## OH on NH-terminated TiN(111), with 1 ML NH in the next-layer N sites, 1.08 intact molecules per nm²
r²SCAN+rVV10 results
remark: not checked against measurements; an idealized termination; a bond of the surface opens
adsorption energy (negative if bound): -2.94 eV

## monoclinic zirconium dioxide, pair made of silicon incorporated on the zirconium sublattice and interstitial oxygen, charge 0, at a 3-fold site of O, C1 symmetry, atom: the defect's Si, with 5 O as neighbours
DFT (r2SCAN) results
remark: the structure may be metastable in r2SCAN
single-atom (Einstein) wavenumber (stiffest axis, with all other atoms held): 577 cm-1
single-atom (Einstein) wavenumber (middle axis, with all other atoms held): 550 cm-1
single-atom (Einstein) wavenumber (softest axis, with all other atoms held): 463 cm-1

## 4H-silicon carbide, pair made of phosphorus incorporated on the silicon sublattice and a vacancy on the carbon sublattice, 4H polytype, charge +2, spin 1/2, on the quasi-cubic site of C and the quasi-cubic site of Si, about C3v symmetry, nucleus: C with 1 P at 1.81 Å and 3 Si at 1.91 to 1.93 Å, 1.81 Å from the atom with the most spin, mean of 3 alike
PBEsol on HSE06 geometries results
isotropic ¹³C hyperfine coupling a: 20.4 MHz
axial ¹³C hyperfine coupling b (A∥ = a + 2b): 5.05 MHz
net spin on the atom (in its Voronoi cell): 0.051 electrons

## crystalline ZnO in P63mc, etch reaction ZnO(s) + 2 HCl(g) + CH3CN(g) → ZnCl2(CH3CN)(g) + H2O(g)
ωB97M-V//r²SCAN+rVV10 results
remark: only r2SCAN+rVV10 has a lab check's verdict
overall reaction energy per atom removed: -0.60 eV

## a shorted capacitor of tetragonal (P4mm) PbTiO3 (001) between SrO-ended SrRuO3(001) electrodes, 17 cation planes thick, ending in TiO2, cubic perovskite SrRuO3 strained to fit the film, abrupt single-domain model, with Sn in place of all the outermost cations at its top interface
PBEsol on r²SCAN+rVV10 geometries results
remark: not checked against measurements; sensitive to spin; a band edge is near the Fermi level in r2SCAN+rVV10, so carriers may spill into the film; carriers spilled into the film in r2SCAN+rVV10, so barriers and fields reflect a pinned band edge, not the interface; such voltages were far off in lab checks, mostly with the wrong sign
built-in voltage (top electron barrier minus bottom, at zero displacement field): -0.23 V

## Mo(110) (clean surface), N atom (bonded to 4 Mo of the surface) of reacted NF3 (split into N (on Mo) and 3 × F (on Mo)), adsorption density 0.89 nm⁻²
PBEsol ΔSCF on r²SCAN+rVV10 geometries results
remark: its lab check passed, but had no case like this; other products may be lower
core-level N 1s binding energy (from the Fermi level, calibrated to one measured line): 396.92 eV

## beta-silicon nitride, gold interstitial, charge +1, atom: Au with 9 N at 2.37 to 2.86 Å and 3 Si at 2.74 Å, part of the defect
PBEsol ΔSCF on r²SCAN geometries results
remark: such values missed their lab check, which had only other elements; the frozen core may make Au's shifts too large
core-level Au 4f binding-energy shift (relative to Au on Si's site at charge -3): 2.69 eV

## aqueous-phase scission of the silicon–tin bond in SiH₂(OH)-SnH₃ (a molecular model for SiGeSn) by HF, extra explicit waters: 3, etchant: 1 M, mechanism: associative
r²SCAN-D4/SMD//B3LYP-D4 results
remark: this method missed its lab check
Gibbs energy barrier at 25 °C (largest rise from the reactants or any minimum reached first): 50.1 kJ/mol
log10 of the Eyring rate per bond in s⁻¹ (25 °C, 1 mol/L of etchant): 4.0

## reaction Si3H8* → SiH3SiH2SiH2* + H* on Si-terminated ZrSi2(021) (axes c < a < b)
harmonic transition-state theory on rev-vdW-DF2 results
remark: this method missed its lab check on barriers
log10 of the backward rate constant in s⁻¹ (300 °C, per site at unit coverages): 0.1
log10 of the reaction probability per collision from the gas (300 °C): -0.1

## ligand loss from Al(CH₃CH(CH₂)CH₃)2Cl* to give Al(CH₃CH(CH₂)CH₃)Cl* and CH₃CH(CH₂)CH₃* on aluminum/iridium-terminated IrAl(110)
rev-vdW-DF2 results
remark: this method missed its lab check
energy of the transition state relative to the gas-phase reactant: -1.67 eV

## Pca2_1 Hf₀.₅Zr₀.₅O₂ (001) slab in vacuum (8 cation layers), polar c axis, alternating Hf/Zr planes, 1 × (F⁻ added to the positive face, O → F on the negative face) per 26 Å² surface cell
r²SCAN on r²SCAN+rVV10 geometries results
remark: not checked against measurements
surface energy (mean of both faces, relative to the crystal and free HF and H2O at 0 K): 1.06 J/m²
energy relative to the bulk monoclinic (P21/c) phase and free HF and H2O at 0 K: 274.2 meV per cation
energy of the crystal that it was cut from relative to the bulk monoclinic (P21/c) phase: 55.3 meV per cation
vacuum level at the polarization's positive face minus that at its negative face: -0.78 eV

## hydrogen-occupied oxygen vacancy (one H) in a-In-Ga-Zn-O, metal atomic ratio In:Ga:Zn = 3:1:1, Fermi level at the conduction-band minimum, relative to ½O₂ and ½H₂
DD-PBE0 results
remark: a learned potential made the glass; not checked against measurements; some of its traps are shallow in r2SCAN, and may ionise in a larger cell
standard deviation over sites of the formation energy (charge -1): 0.66 eV

## amorphous Ta₂O₅ film surface with an areal OH density of 4.7/nm², reaction O-[C3H9Si]* + MoO2Cl2 → O-MoOCl2(O[C3H9Si])* at a full inhibitor layer of (dimethylamino)trimethylsilane (bound by SiMe3(NMe2) + H* → SiC3H9* + C2H7N; 3.9 per nm²), 1.27 nm² supercell
r²SCAN+rVV10 results
remark: one patch of a glass that a learned potential made; the slab has a lower form
reacting Si-O distance at the transition state (shorter of two): 1.96 Å
reacting Si-O distance at the transition state (longer of two): 2.03 Å
reacting Mo-O distance at the transition state: 2.01 Å

## underdense amorphous InGaZnO₄ of density 4.75 g/cm³, In atom (bonded to 5 O at 2.06 to 2.32 Å), quenched sample no. 3, free of defects
DFT (r2SCAN) results
remark: such values missed their lab check, which had only other elements; a learned potential made the glass; the sign means little, as η is near 1
quadrupole coupling C_Q of ¹¹⁵In: 195 MHz
field-gradient asymmetry η: 0.93

## hydroxyl-covered monoclinic HfO₂(1̄11) with OH densities of 2.3 nm⁻² (terminal) and 2.3 nm⁻² (bridging), Hf atom (in C4H11HfN2; bonded to 2 N and C, and to 2 O of the surface) of the adsorbed product of the step O-Hf(NMe2)3* → O-Hf(NMe2)(NMeCH2)* + HNMe2 (earlier: Hf(NMe2)4 binds at O-H and loses NMe2 as HNMe2), adsorption density 0.76 nm⁻²
HSE06 ΔSCF on r²SCAN+rVV10 geometries results
remark: its lab check passed, but had no case like this; the product may have lower forms; less sure for a transition metal in a compound
core-level Hf 4f7/2 binding-energy shift (relative to the substrate's own line): -0.90 eV

## Ir (fcc) sigma-3 (112)[11̄0] symmetric tilt grain boundary containing N, ground-state solute position, one solute per 0.72 nm² of boundary
DFT (r2SCAN) results
shortest N-Ir distance from the solute: 1.95 Å
Bader charge of the N solute: -0.93 e
Voronoi volume of the N solute: 10.8 Å³

## gaseous Mo(O)H, name: hydridooxomolybdenum
ωB97M-V//ωB97X-D3(BJ) results
remark: not checked against measurements
vertical ionization energy: 8.03 eV
adiabatic ionization energy: 7.86 eV
vertical electron affinity: 1.09 eV

## gas-phase reaction Hf(MeCp)2(CH3)2 + B(OH)(OSiH3)2 → Hf(OB(OSiH3)2)(MeCp)2(CH3) + CH4, second reactant: a molecular model of boron's hydroxyl; surface modeled: silica
PBE0-D3(BJ)//ωB97X-D3(BJ) results
remark: not checked against measurements
activation enthalpy at 298 K (from separated reactants, singlet path): 17.3 kJ/mol

## self-trapped holes (a peroxide at charge +2) in amorphous In2O3, on atoms within a few Å of an O site at the top of the valence band, originally bonded to In at 2.06 Å, In at 2.12 Å, In at 2.35 Å
HSE06 (relaxed in HSE06) results
remark: a learned potential made the glass; not checked against measurements, and a related check on crystals missed; one site in one model
transition level below conduction band (+1/0): 1.29 eV
transition level above valence band (+1/0): 0.77 eV

## wurtzite aluminum nitride, tantalum interstitial, Δμi = 0 for all elements, relative to the elemental phases
rev-vdW-DF2 with HSE06 band edges results
remark: a lower state may be missing; an unsure finite-size correction; not checked against measurements
formation energy with Fermi level in mid gap: 10.11 eV
most stable charge with Fermi level in mid gap: 3 e

## clean (100) surface of silicon with p(2×2) ordering of buckled dimers, surface Si atom (bonded to 3 Si, and to O of the adsorbate; 0.5 Å below the adsorbate-free surface's top heavy atom) beside intact adsorbed Mo(CO)6, adsorption density 0.85 nm⁻²
PBEsol ΔSCF on r²SCAN+rVV10 geometries results
remark: its lab check passed, but had no case like this; at best metastable, as a reacted form is lower
core-level Si 2p3/2 binding energy (from the vacuum level of the adsorbate-free surface, calibrated to one measured line): 104.91 eV
core-level Si 2p3/2 binding-energy shift (relative to the substrate's own line): 0.57 eV

## orthorhombic YNi₄Si in Cmmm, top surface (001), transport within that plane at right angles to [110], monocrystalline, completely diffuse boundary scattering, cell chosen with a < b
r²SCAN + a Boltzmann size-effect model results
remark: not checked against measurements; its bulk resistivity comes from a calculation that missed its lab check
thin-film resistivity at 295 K (5 nm thick): 28.4 μΩ cm
thin-film resistivity at 295 K (10 nm thick): 23.0 μΩ cm
thin-film resistivity at 295 K (20 nm thick): 20.0 μΩ cm

## oxygen-deficient ferroelectric o-phase HfO₂ (Pca2_1), uncompensated, O-site vacancy fraction 1.56%, monodomain (001) film under 0% biaxial epitaxial strain, Hf₃₂O₆₃ cell, long axis along 1, polarization (relative to fluorite) along 3
DFT (LDA) results
remark: not checked against measurements
piezoelectric constant d33,f of a clamped film (along its normal): -4.16 pm/V

## O-precovered Ru(0001) (0.25 ML, hcp sites, 2×2), N atom (bonded to 3 F, and to Ru of the surface) of intact adsorbed NF3, adsorption density 0.99 nm⁻²
PBEsol ΔSCF on r²SCAN+rVV10 geometries results
remark: not checked against measurements; at best metastable, as a reacted form is lower
core-level N 1s binding-energy shift (relative to N bonded to 3 F in gaseous NF3, after adding the adsorbate-free surface's work function): -3.82 eV

## short-circuited TaN(001)/Hf₀.₅Zr₀.₅O₂(001)/TaN(001) heterostructure with Hf₀.₅Zr₀.₅O₂ in the polar orthorhombic phase (Pca2_1), cation-ordered monodomain film of 8 cation layers, rocksalt TaN electrodes strained to the film lattice, sharp interfaces, P relative to cubic fluorite
PBEsol with a finer k-mesh on r²SCAN+rVV10 geometries results
remark: the same calculation in r2SCAN+rVV10 missed its lab check; the electrode is strained by up to 6.9%; includes any change in the interface's bonding
change in the electron barrier on polarization switching (pointing away from the electrode minus toward it): 0.26 eV

## tetragonal tungsten disilicide in I4/mmm, self-supporting film (orientation (110), thickness 1.36 nm), 6-atomic-layer film with current flowing along [11̄0] at 300 K
PBEsol on rescaled r²SCAN geometries results
remark: not checked against measurements
ballistic conductance per width (Fermi level shifted by -0.2 eV): 7.47 G₀/nm
ballistic conductance per width (Fermi level shifted by -0.1 eV): 7.87 G₀/nm
ballistic conductance per width (Fermi level shifted by +0.1 eV): 8.26 G₀/nm
ballistic conductance per width (Fermi level shifted by +0.2 eV): 8.38 G₀/nm

## vitreous Si₂N₂O, reaction Si-O + NH3 → Si-NH2 + H-O of one molecule with one Si-O bond, one typical bond, r = 1.64 Å, θ(Si–O–Si) = 114°, nearest neighbors of attacked Si: 1 O and 3 N, of leaving O: 2 Si
r²SCAN+rVV10 results
remark: this method missed its lab check on reaction energies; a learned potential made the glass; other bonds change too; the attacked bond doesn't fully break
free energy of reaction (each gas at 1 bar, 25 °C): 2.06 eV
free energy of reaction (each gas at 1 bar, 400 °C): 2.75 eV
free energy of reaction (each gas at 1 bar, 900 °C): 3.62 eV

## Rh(111) (clean surface), O atom (bonded to C; one of 2 alike) of intact adsorbed CoCp(CO)2, adsorption density 1.01 nm⁻²
r²SCAN+rVV10 results
remark: at best metastable, as a reacted form is lower
bond length O-C: 1.18 Å
height above the adsorbate-free surface's top heavy atom: 2.9 Å

## amorphous SiO2 with 4.1 OH per nm², reaction O-H* + Ru(chd)(CO)3 → O-Ru(CO)3(chd·H)* (Ru(chd)(CO)3 = tricarbonyl(1,3-cyclohexadiene)ruthenium) at a full inhibitor layer of bis(dimethylamino)dimethylsilane (bound by SiMe2(NMe2)2 + H* → SiC4H12N* + C2H7N; 2.1 per nm²), 1.45 nm² cell, gas at 10 Pa
transition-state theory on optB88-vdW//r²SCAN+rVV10 results
remark: not checked against measurements; from a constrained structure, not a true saddle; one patch of a glass that a learned potential made; the slab has a lower form; with estimated vibrations
log10 of the rate constant of the reaction from the adsorbed state in s⁻¹ (250 °C): -30.2

## an isolated pair of neutral Li and Os atoms, lowest electronic state found
scalar-relativistic r²SCAN results
energy of the next electron configuration found above the lowest (1.4 Å apart): 0.81 eV
energy of the next electron configuration found above the lowest (1.6 Å apart): 0.90 eV
energy of the next electron configuration found above the lowest (1.8 Å apart): 0.55 eV
energy of the next electron configuration found above the lowest (2 Å apart): 0.35 eV

## Hf(NH)I₃ adsorbate on the Hf/N-terminated HfN(100) facet
RPBE//rev-vdW-DF2 results
remark: the same calculation in rev-vdW-DF2 missed its lab check; the program warned about an electronic state
formation energy (against Hf(s), HI(g), NH3(g) and H2(g)): -7.13 eV

## 2H-tungsten disulfide in P6₃/mmc, erbium incorporated on the tungsten sublattice
r²SCAN+rVV10 results
distance from the Er atom to its nearest neighbour, S (charge 0): 2.55 Å
displacement of the Er atom from the lattice site (charge 0): 0.02 Å